HSE06 (partly with r2SCAN force constants) + T-matrix and Boltzmann transport run on 3C-SiC, vanadium on the silicon site, charge +1, defect conc. 1E20 cm-3, w/o free-carrier scattering (remark: the same calculation in r2SCAN missed its lab check on dopants that give free carriers; the defect's scattering is probably a little low; may not be converged in the phonon mesh; from a small supercell, whose images affect the defect strongly) finished: lattice thermal conductivity at 200 K = 460 W/(m K), lattice thermal conductivity at 400 K = 227 W/(m K), lattice thermal conductivity at 600 K = 156 W/(m K)